At the a mean-field microkinetic model on optB88-vdW//rev-vdW-DF2 (worse than guessing on published processes) level, plasma-free (thermal) ALD of Mo on Mo(110) (dosing order: H2Mo(EtCp)2, H2O2) (doses: 10 Pa for 2 s then 100 Pa for 10 s, with 5 s purges) (remark: this model missed its lab check; the precursor already loosens a ligand as it lands; the model has no sink for the precursor's carbon, so any that stays limits growth; saturation is unsure, as dense layers rebuild the surface; no growth of Mo, with solid MoO2 favoured; that may be false, as this functional puts deposition too far uphill) shows a net Mo atom uptake per ALD cycle at 100 °C of 0.00 atoms/nm², a net Mo atom uptake per ALD cycle at 200 °C of 0.00 atoms/nm² and a net Mo atom uptake per ALD cycle at 300 °C of 0.00 atoms/nm².